formula & space group & case & functional & remark & result \\
\hline
BaAg2 & P6/mmm & - & r2SCAN + Boltzmann transport with electron-phonon scattering & this method missed its lab check on Hall coefficients for a constant mean free path & low-field Hall coefficient R$_0$ for H ∥ a at T = 295 K -5.71 ×10⁻¹⁰ m³/C; low-field ordinary Hall coefficient R$_H$ at 295 K for B ∥ c -7.23 ×10⁻¹⁰ m³/C; ordinary Hall coefficient R$_0$ in the weak-field limit at 295 K, averaged over directions (negative for electron-like carriers) -6.22 ×10⁻¹⁰ m³/C; 295 K Hall mobility calculated from directional means (phonon scattering only) 45 cm²/(V s) \\
pyrite-type OsO$_2$ & - & r2SCAN-relaxed structure & r2SCAN + SOC + Boltzmann transport with a constant relaxation time & the same calculation in r2SCAN missed its lab check on Hall coefficients for a constant mean free path & ordinary R$_H$ at 295 K (low-field limit, negative if electron-like) 5.12 ×10⁻¹⁰ m³/C \\
Ca3Ga5 & Cmcm & r2SCAN structure, axes a < b < c & LAK + Boltzmann transport with a constant mean free path & the same calculation in r2SCAN missed its lab check; so anisotropic that a polycrystal's value can lie far from the mean & low-field Hall coefficient R$_0$ for H ∥ a at T = 295 K -1.50 ×10⁻¹⁰ m³/C; weak-field ordinary Hall coefficient at 295 K with the magnetic field along the b axis 8.17 ×10⁻¹⁰ m³/C; low-field ordinary Hall coefficient R$_H$ at 295 K for B ∥ c 7.18 ×10⁻¹⁰ m³/C; ordinary Hall coefficient R$_0$ in the weak-field limit at 295 K, averaged over directions (negative for electron-like carriers) 4.62 ×10⁻¹⁰ m³/C \\
La2CCl & R-3m & r2SCAN structure & PBEsol + Boltzmann transport with a constant mean free path & the same calculation in r2SCAN missed its lab check; so anisotropic that a polycrystal's value can lie far from the mean & low-field Hall coefficient R$_0$ for H ∥ a at T = 295 K -2.87 ×10⁻¹⁰ m³/C; low-field ordinary Hall coefficient R$_H$ at 295 K for B ∥ c -4.79 ×10⁻¹⁰ m³/C; ordinary Hall coefficient R$_0$ in the weak-field limit at 295 K, averaged over directions (negative for electron-like carriers) -3.51 ×10⁻¹⁰ m³/C \\
LuRh$_3$B$_2$ & #191 & r2SCAN-relaxed structure & HSE06 + Boltzmann transport with a constant relaxation time & the same calculation in r2SCAN missed its lab check on Hall coefficients for a constant mean free path; may not be converged; so anisotropic that a polycrystal's value can lie far from the mean & low-field Hall coefficient R$_0$ for H ∥ a at T = 295 K 3.05 ×10⁻¹⁰ m³/C; low-field ordinary Hall coefficient R$_H$ at 295 K for B ∥ c 6.01 ×10⁻¹⁰ m³/C; ordinary Hall coefficient R$_0$ in the weak-field limit at 295 K, averaged over directions (negative for electron-like carriers) 4.04 ×10⁻¹⁰ m³/C \\
Y$_3$AlC$_3$ & #51 & r2SCAN-relaxed structure, b < a < c & PBEsol + Boltzmann transport with a constant relaxation time & the same calculation in r2SCAN missed its lab check on Hall coefficients for a constant mean free path; without dispersion, so weakly bound layers or chains may lie too far apart; the mean Hall coefficient's sign depends on the scattering that is assumed; so anisotropic that a polycrystal's value can lie far from the mean & low-field Hall coefficient R$_0$ for H ∥ a at T = 295 K -0.242 ×10⁻¹⁰ m³/C; weak-field ordinary Hall coefficient at 295 K with the magnetic field along the b axis -7.30 ×10⁻¹⁰ m³/C; low-field ordinary Hall coefficient R$_H$ at 295 K for B ∥ c -0.037 ×10⁻¹⁰ m³/C; ordinary Hall coefficient R$_0$ in the weak-field limit at 295 K, averaged over directions (negative for electron-like carriers) -2.53 ×10⁻¹⁰ m³/C \\
HfBeSi & P63/mmc & r2SCAN structure & r2SCAN + SOC + Boltzmann transport with a constant mean free path & the same calculation in r2SCAN missed its lab check; a component's sign depends on the scattering that is assumed & low-field Hall coefficient R$_0$ for H ∥ a at T = 295 K 38.3 ×10⁻¹⁰ m³/C; low-field ordinary Hall coefficient R$_H$ at 295 K for B ∥ c -7.32 ×10⁻¹⁰ m³/C; ordinary Hall coefficient R$_0$ in the weak-field limit at 295 K, averaged over directions (negative for electron-like carriers) 23.1 ×10⁻¹⁰ m³/C \\
CaNiGeH & #129 & r2SCAN-relaxed structure & PBEsol + Boltzmann transport with a constant mean free path & the same calculation in r2SCAN missed its lab check; so anisotropic that a polycrystal's value can lie far from the mean & low-field Hall coefficient R$_0$ for H ∥ a at T = 295 K 4.52 ×10⁻¹⁰ m³/C; low-field ordinary Hall coefficient R$_H$ at 295 K for B ∥ c -0.788 ×10⁻¹⁰ m³/C; ordinary Hall coefficient R$_0$ in the weak-field limit at 295 K, averaged over directions (negative for electron-like carriers) 2.75 ×10⁻¹⁰ m³/C \\
L12 Al3Lu & Pm-3m & r2SCAN structure & PBEsol + Boltzmann transport with a constant relaxation time & the same calculation in r2SCAN missed its lab check on Hall coefficients for a constant mean free path & ordinary R$_H$ at 295 K (low-field limit, negative if electron-like) -2.67 ×10⁻¹⁰ m³/C \\
Ti4P3 & I-43d & r2SCAN structure & HSE06 + Boltzmann transport with a constant relaxation time & the same calculation in r2SCAN missed its lab check on Hall coefficients for a constant mean free path & ordinary R$_H$ at 295 K (low-field limit, negative if electron-like) -1.75 ×10⁻¹⁰ m³/C \\
BaCu2As2 & I4/mmm & r2SCAN structure & r2SCAN + SOC + Boltzmann transport with a constant mean free path & the same calculation in r2SCAN missed its lab check & low-field Hall coefficient R$_0$ for H ∥ a at T = 295 K 0.982 ×10⁻¹⁰ m³/C; low-field ordinary Hall coefficient R$_H$ at 295 K for B ∥ c 1.15 ×10⁻¹⁰ m³/C; ordinary Hall coefficient R$_0$ in the weak-field limit at 295 K, averaged over directions (negative for electron-like carriers) 1.04 ×10⁻¹⁰ m³/C \\
BaOs$_4$Sb$_{12}$ skutterudite & - & r2SCAN-relaxed structure & r2SCAN + SOC + Boltzmann transport with a constant relaxation time & the same calculation in r2SCAN missed its lab check on Hall coefficients for a constant mean free path & ordinary R$_H$ at 295 K (low-field limit, negative if electron-like) 26.5 ×10⁻¹⁰ m³/C \\
LaIrP & #109 & r2SCAN-relaxed structure & r2SCAN + SOC + Boltzmann transport with a constant mean free path & the same calculation in r2SCAN missed its lab check; a component's sign depends on the scattering that is assumed & low-field Hall coefficient R$_0$ for H ∥ a at T = 295 K 3.05 ×10⁻¹⁰ m³/C; low-field ordinary Hall coefficient R$_H$ at 295 K for B ∥ c 0.484 ×10⁻¹⁰ m³/C; ordinary Hall coefficient R$_0$ in the weak-field limit at 295 K, averaged over directions (negative for electron-like carriers) 2.19 ×10⁻¹⁰ m³/C \\
polarite (Pd$_2$PbBi) & - & r2SCAN-relaxed structure, b < a < c & LAK + Boltzmann transport with a constant mean free path & the same calculation in r2SCAN missed its lab check; a component's sign depends on the scattering that is assumed & low-field Hall coefficient R$_0$ for H ∥ a at T = 295 K -4.32 ×10⁻¹⁰ m³/C; weak-field ordinary Hall coefficient at 295 K with the magnetic field along the b axis 0.605 ×10⁻¹⁰ m³/C; low-field ordinary Hall coefficient R$_H$ at 295 K for B ∥ c 1.01 ×10⁻¹⁰ m³/C; ordinary Hall coefficient R$_0$ in the weak-field limit at 295 K, averaged over directions (negative for electron-like carriers) -0.899 ×10⁻¹⁰ m³/C \\
YCuAl & #189 & r2SCAN-relaxed structure & r2SCAN + SOC + Boltzmann transport with a constant relaxation time & the same calculation in r2SCAN missed its lab check on Hall coefficients for a constant mean free path & low-field Hall coefficient R$_0$ for H ∥ a at T = 295 K 1.74 ×10⁻¹⁰ m³/C; low-field ordinary Hall coefficient R$_H$ at 295 K for B ∥ c 4.83 ×10⁻¹⁰ m³/C; ordinary Hall coefficient R$_0$ in the weak-field limit at 295 K, averaged over directions (negative for electron-like carriers) 2.77 ×10⁻¹⁰ m³/C \\
Ca2InN & Cmcm & r2SCAN structure, axes a < c < b & r2SCAN + Boltzmann transport with a constant relaxation time & this method missed its lab check on Hall coefficients for a constant mean free path; so anisotropic that a polycrystal's value can lie far from the mean; numerically unsure, as it hardly conducts in one direction & low-field Hall coefficient R$_0$ for H ∥ a at T = 295 K 5.92 ×10⁻¹⁰ m³/C; weak-field ordinary Hall coefficient at 295 K with the magnetic field along the b axis 4.45 ×10⁻¹⁰ m³/C; low-field ordinary Hall coefficient R$_H$ at 295 K for B ∥ c 0.265 ×10⁻¹⁰ m³/C; ordinary Hall coefficient R$_0$ in the weak-field limit at 295 K, averaged over directions (negative for electron-like carriers) 3.54 ×10⁻¹⁰ m³/C \\